Simulation summary

MgSc3S (Pm-3m), Mn replacing Mg (Mn_Mg), 1 in 8 by optB88-vdW (remark: doubtful: it includes the strain energy of another functional's geometry) → ΔE_sub 1.29 eV
cubic perovskite RbCaH3, Ag replacing Ca (Ag_Ca), 1 in 8 by DFT-HSE06 (remark: doubtful: it includes the strain energy of another functional's geometry) → ΔE_sub 4.33 eV
Ti5Sb3(101) (I4/mcm), 9.6 Å film by MS-B86bl → work function 3.90 eV
In6AlAs5Sb2 (P1), neutral As vacancy (site 5 of 5), 28-atom cell, from the pure elements by DFT-r2SCAN → energy of formation 2.62 eV